Calculated properties

a vacancy on the Si site near the interface of SiO₂ and relaxed Si₀.₂₅Ge₀.₇₅ (001) (1.0 Å into the Si0.25Ge0.75 from interface 1, at a site bonded to 1 Ge + 1 O + 2 Si) was studied in TASK (remark: one site in one model; a nearby site is lower; a lower state of another sort isn't counted; includes a wider rearrangement of the stack; its rebonding leaves an atom further out short of a bond; the same calculation in HSE06 missed its lab check), where its thermodynamic charge-state transition energy (0/-1) from the valence band top of Si₀.₂₅Ge₀.₇₅ equals 0.04 eV.